Calculated properties

Formula	Symmetry	Method	V/N [Å³ per atom]
orthorhombic Mg3Pd7P2	Cmmm	r²SCAN	16